Simulation summary

At the r²SCAN+rVV10 level, TaCl5 on amorphous HfO2 with 6.7 OH/nm² (undissociated, 0.84 molecules/nm²) (remark: one small patch, and a learned potential made the glass; a bond of the surface opens) shows a shortest bond from adsorbate Cl to surface Hf of 2.66 Å, a shortest bond from adsorbate Ta to surface O of 1.89 Å, a shortest hydrogen bond (O-H···Cl, from the surface's H to the acceptor) of 2.19 Å and a largest change in Ta-Cl bond length on adsorption of 0.319 Å.